Computed values

Formula	Symmetry	System	Method	Density of states within about 0.2 eV of the Fermi level [states/eV per atom]
BC2LaY	I4mm	(100) face, film 5.6 angstroms in thickness	HSE06 hybrid DFT	0.497